Computed values

LiBa2ZnFeN3 (Cc) by PBEsol+DMFT at 600 K, paramagnetic -> instantaneous local moment (DFT+DMFT) 3.679 Bohr magnetons, long-lived local magnetic moment (DMFT) 3.57 Bohr magnetons, charge gap of the paramagnetic DMFT solution 0.8 eV
TaNi (R-3m) by r2SCAN -> calculated density 14.26 g/cm³, E_hull (compound itself excluded from the hull) 28 meV per atom, E_coh 6.56 eV atom⁻¹, D(EF) 0.80 per eV per atom
Co3(C2O4)(SeO3)2 (C2/m) by r²SCAN+U -> atomic volume 12.3 Å3/atom
HgAsP (I212121) by the RPA on formation and cohesion (on r²SCAN's orbitals) -> E_coh (RPA) 2.11 eV atom⁻¹